Calculated properties

Crystal	Case	Theory	Remark	Result
low-density amorphous InGaZnO4 (5.53 g/cm³)	Zn atom (with a share of the trapped electrons; neighbours O at 1.97, 1.98 and 2.10 Å; nearest metal Ga at 2.34 Å; 3.58 Å from the defect) at interstitial H (charge -1; as a hydroxyl; nearest metals In at 2.5 Å, Ga at 2.6 Å, In at 2.8 Å, In at 2.8 Å and Zn at 2.9 Å)	LAK on r2SCAN geometries	such values missed their lab check; a learned potential made the glass; it may ionize in a larger cell; metals trap two of the electrons, and in HSE06 such forms are almost never as stable as charge +1	quadrupole coupling C_Q of ⁶⁷Zn 20.8 MHz; field-gradient asymmetry η 0.66
amorphous Ga-Zn oxide (Ga:Zn = 2:1)	Zn atom (bonded to 4 O; 3.83 Å from the defect) at interstitial H (charge -1; as H on metal; nearest metals Zn at 1.6 Å, Zn at 1.7 Å, Zn at 2.4 Å, Zn at 2.8 Å and Ga at 3.5 Å)	LAK on r2SCAN geometries	such values missed their lab check; a learned potential made the glass; usually not the lowest form at this charge; includes a lasting rearrangement of the glass	quadrupole coupling C_Q of ⁶⁷Zn 33.8 MHz
amorphous indium gallium zinc oxide with an atomic ratio of In:Ga:Zn = 2:1:2	Zn atom (bonded to 4 O; 3.21 Å from the defect) at interstitial H (charge -1; as H on metal; nearest metals In at 1.8 Å, In at 2.0 Å, In at 3.0 Å, Ga at 3.0 Å and Zn at 3.2 Å)	HSE06 on r2SCAN geometries	such values missed their lab check; a learned potential made the glass; usually not the lowest form at this charge	quadrupole coupling C_Q of ⁶⁷Zn -18.3 MHz
amorphous indium gallium zinc oxide with an atomic ratio of In:Ga:Zn = 3:1:2	Zn atom (bonded to 5 O; 3.90 Å from the defect) at an O vacancy holding one H (charge -1; as H on metal; the missing O was bonded to 3 In and 1 Zn; nearest metals In at 1.7 Å, In at 2.1 Å, In at 2.5 Å, In at 2.7 Å and Zn at 3.7 Å)	r2SCAN	such values missed their lab check; a learned potential made the glass; it may ionize in a larger cell; metals trap two of the electrons, and in HSE06 such forms are almost never as stable as charge +1	quadrupole coupling C_Q of ⁶⁷Zn -23.2 MHz; field-gradient asymmetry η 0.35